Calculated properties

Ta4Si2CN in P-3m1 / DFT-r2SCAN / N(E) within ~0.2 eV of EF: 0.299 states/eV per atom